DFT results

Calculations on N on O's site in amorphous Ga-Zn oxide (Ga:Zn = 1:5) (at an O site originally bonded to Zn at 1.85 Å, Zn at 1.94 Å, Zn at 2.02 Å, Zn at 2.44 Å) with HISS (remark: a learned potential made the glass; not checked against measurements, and a related check on crystals missed; one site in one model; includes a lasting rearrangement of the glass) yield a (+1/-1) defect level below the bottom of the conduction band of 1.07 eV.

Calculations on the dissociation step O2(a) → 2 O(a) over Ir(211) with a Cp ligand density of 1.6 nm⁻² (surface cell area 1.82 nm²) with harmonic transition-state theory on rev-vdW-DF2 (remark: this method missed its lab check on clean surfaces' barriers; any barrier to entering the layer is left out) yield a log10 of the reactive sticking coefficient at 300 °C, neglecting site blocking by the layer of 0.0.